DFT results

Compound & Space group & Case & Theory & Remark & Result \\
\hline
(101) FeNi$_4$ surface & I4/m & top layer Fe, then Ni and, on the other side, top layer Ni, then Ni, Ni and Ni & DFT (r2SCAN) & - & mean E$_{surf}$ 2.59 J/m^2; azimuthally averaged mean surface stress (tensile > 0) 1.9 N/m \\
AgGaSiSe$_4$ & I-4 & Eu replacing Ag, in the growth environment that most promotes this defect & r²SCAN+rVV10 with HSE06 band edges & - & defect formation energy with E$_F$ halfway between the VBM and CBM 1.78 eV \\
Bi$_2$(SO$_4$)(TeO$_3$)$_2$ & C2/c & Cl replacing O, crystallographic site 8f, atomic coordinates (0.2, 0.27, 0.62) & r²SCAN with HSE06 band edges & further charges may be stable & number of unpaired spins in charge state +1 0.00; number of unpaired spins in charge state 0 1; number of unpaired spins in charge state -1 0.00 \\
(10-1) KNdGeS$_4$ surface & P2$_1$ & top layer Nd, then S, from the bulk band edges & r²SCAN+rVV10 & 4f levels left out & conduction band minimum below the vacuum level 2.69 eV \\
CsOH·3H$_2$O & P2$_1$/c & Cl replacing O, crystallographic site 4e, x/a = 0.0, y/b = 0.71, z/c = 0.1 & hybrid DFT (HSE06) & - & (+/-) level relative to the valence band maximum 4.40 eV; (+/-) level's depth below the conduction band minimum 2.11 eV \\
Zn$_{0.5}$Mg$_{0.5}$SiN$_2$ & Pna2$_1$ & random alloy & hybrid DFT (HSE06) & - & calculated E$_{gap}$ with SO coupling 5.13 eV; calculated E$_g$^dir 5.58 eV; calculated E$_g$ bowing factor 0.26 eV \\
MoS0.743Se1.257 & R3m & random alloy & hybrid DFT (HSE06) & - & energy of the lowest conduction band near the k-point (0.33, 0.34, 0.5) above the valence-band top 1.50 eV; energy of the lowest conduction band near the k-point (0.33, 0.33, 0) above the valence-band top 1.51 eV \\
(010) Y$_3$Si$_2$O$_8$Cl surface & Pnma & top layer half a layer of YCl, then O, from the bulk band edges & DFT (r2SCAN) & - & conduction band minimum below the vacuum level 1.15 eV \\